Calculated properties

Task: estimate the MACE-MPA-0 (machine-learned potential) result for wurtzite ZnS (P63mc) (starting prototype: wurtzite).
Answer: E − E(R3m, form 1) 3.76 meV per atom

Task: estimate the DFT-PBE result for CdS (R3m) (initial structure: R3m, variant 2).
Answer: E − E(R3m, form 1) 0.21 meV per atom